According to optB88-vdW//rev-vdW-DF2, the reaction RuH2(PF3)4(g) + 1/4 (CH3)3CNH2(g) → Ru(s) + 4 PF3(g) + CH4(g) + 1/4 NH3(g) (remark: this method missed its lab check, putting depositions too far uphill) has a reaction energy from total electronic energies of 1.45 eV, a thermodynamic driving force as ΔG of reaction at 200 °C, each gas at 1 bar of -1.67 eV, a thermodynamic driving force as ΔG of reaction at 300 °C, each gas at 1 bar of -2.28 eV and a thermodynamic driving force as ΔG of reaction at 400 °C, each gas at 1 bar of -2.88 eV.